With RPBE, we obtain for a Si substitutional in fcc Ni (remark: this method missed its lab check) a diagonal component of the isotropic elastic dipole tensor, P$_{11}$ = P$_{22}$ = P$_{33}$ (positive for lattice expansion) of -0.9 eV.
Calculations on W on Ni's site in B2 NiAl in Pm-3m with DFT-PBEsol (remark: not checked against measurements) yield a diagonal component of the isotropic elastic dipole tensor, P$_{11}$ = P$_{22}$ = P$_{33}$ (positive for lattice expansion) of 9.3 eV.
With DFT-r2SCAN, we obtain for S substituting for Si in CaF2-type CoSi$_2$ (remark: not checked against measurements) a diagonal component of the isotropic elastic dipole tensor, P$_{11}$ = P$_{22}$ = P$_{33}$ (positive for lattice expansion) of 0.3 eV.
Calculations on a Cr substitutional in diamond-cubic Ge in Fd$\bar{3}$m (ground-state configuration in each charge state) with DD-r2SCAN yield a diagonal component of the isotropic elastic dipole tensor, P$_{11}$ = P$_{22}$ = P$_{33}$ (charge state 0, positive for lattice expansion) of 1.3 eV.
With RPBE, we obtain for Cd substituting for Ru in CsCl-type RuAl (remark: not checked against measurements) a diagonal component of the isotropic elastic dipole tensor, P$_{11}$ = P$_{22}$ = P$_{33}$ (positive for lattice expansion) of 8.5 eV.
Calculations on In substituting for Si in CaF2-type NiSi$_2$ with RPBE (remark: not checked against measurements) yield a diagonal component of the isotropic elastic dipole tensor, P$_{11}$ = P$_{22}$ = P$_{33}$ (positive for lattice expansion) of 8.3 eV.
Calculations on S substituting for Si in zinc blende Si$_{0.5}$Ge$_{0.5}$ (ordered alloy, ground-state structure in each charge state) with DFT-HSE06 (remark: not checked against measurements) yield an elastic dipole P at charge +1, Fermi level at the valence band maximum, with P$_{ij}$ = P δ$_{ij}$ (positive for expansion of the host) of 2.2 eV.
With DFT-r2SCAN, we obtain for a Fe substitutional in Si-I (ground-state configuration in each charge state) an elastic dipole P at charge -1, Fermi level at the valence band maximum, with P$_{ij}$ = P δ$_{ij}$ (positive for expansion of the host) of 1.0 eV.